Simulation summary

Ta3W5 [P4/mmm] / PET-MAD-S 1.6 (machine-learned potential) / volume 16.6 Å³ per atom
PdRh3Ni [Cm] / PBEsol / volume 13.1 Å³ per atom
ordered Ga0.25Al0.75Sb [Cm] / PBEsol / volume 29.1 Å³ per atom
TaNiPdAu [F222] / EAM (force field) / volume 15.2 Å³ per atom
TlGaS2 [I222] / r²SCAN / volume 24.1 Å³ per atom
Cu12AlAg3 [Immm] / PBEsol (remark: doubtful: it relaxed to a cell whose proportions differ from the given one's by over 8%) / volume 12.6 Å³ per atom
Mg2ZnO3 [Ama2] / HSE06 / volume 14.5 Å³ per atom
Au6InSb [P-6m2] / HSE06 / volume 19.0 Å³ per atom
Y2SiSe [R-3m] / r²SCAN / volume 24.9 Å³ per atom
Lu4As2SbBi [P2/m] / r²SCAN / volume 25.8 Å³ per atom
HgTeCl [P-1] / HSE06+D3 / volume 32.1 Å³ per atom
La2RhSn4 [Amm2] / SevenNet-0 (machine-learned potential) / volume 27.1 Å³ per atom
Sc2VAsO8 [I-4m2] / mBEEF / volume 11.9 Å³ per atom
Hf2VTa2C5 [Cm] / HSE06 / volume 11.1 Å³ per atom
CuCd2GaS4 [I-42m] / HSE06 / volume 22.1 Å³ per atom
ordered W0.4Mo0.6S0.4Se1.6 [Cm] / PET-MAD-S 1.6+D3(BJ) (machine-learned potential) / volume 20.1 Å³ per atom